Computed values

crystal, system, theory, remark, result
"bare Si(100), with buckled dimers (p(2×2))", "C atom (bonded to 2 H, N and C) of intact adsorbed HNEtMe, coverage 0.85 per nm²", PBEsol ΔSCF on r²SCAN+rVV10 geometries, -, BE(C 1s) relative to E_vac of the surface prior to adsorption (single-line experimental calibration) 291.39 eV
F-terminated m-HfO2(-111) (18.3 F nm⁻²), "C atom (bonded to 3 H and Si; one of 3 alike) of intact adsorbed SiMe3(NMe2), surface concentration Γ = 0.76 nm⁻²", HSE06 ΔSCF on r²SCAN+rVV10 geometries, "its lab check passed, but had no case like this; the surface is metastable, as it has a lower form; a bond of the surface opens", BE(C 1s) relative to E_vac of the surface prior to adsorption (single-line experimental calibration) 291.37 eV
α-cristobalite SiO2(101) with 4.9 single silanols per nm², "C atom (in a molecule with no bond to the surface; bonded to 2 H, N and C; one of 2 alike) of intact adsorbed SiMe3(NEt2), coverage 0.61 per nm²", PBEsol ΔSCF on r²SCAN+rVV10 geometries, "its lab check passed, but had no case like this", BE(C 1s) relative to E_vac of the surface prior to adsorption (single-line experimental calibration) 291.05 eV
bare Mo(110) slab, "C atom (in CH3; bonded to 3 H, and to 3 Mo of the surface; one of 2 alike) of the adsorbed product of the step AlMe2* → AlMe* + Me* (earlier: AlMe3 monomer dissociates at its bond to Me), surface concentration Γ = 0.89 nm⁻²", r²SCAN ΔSCF on r²SCAN+rVV10 geometries, "its lab check passed, but had no case like this; the product may have lower forms", "C 1s BE (vs. E_F, one-point calibration to experiment) 284.17 eV"